[r2SCAN + transition-state theory with a kT/h prefactor] oxygen vacancy near the interface of silicon (001) with SiO₂, 0.0 Å into the Si from interface 1, total charge 0, reaction: Si-Si + NH3 → Si-NH2 + H-Si (remark: one path at one site in one model; the bonds that change differ from those named; may include a change elsewhere in the stack; more than one step, with one saddle converged; not checked against measurements): log₁₀ of the forward reaction rate (s⁻¹) including zero-point energy at 125 °C = -10.0, log₁₀ of the forward reaction rate (s⁻¹) including zero-point energy at 400 °C = -0.4, log10 of the reverse-reaction rate per second with zero-point vibrational energy correction, 125 °C = -4.3, log10 of the reverse-reaction rate per second with zero-point vibrational energy correction, 400 °C = 2.9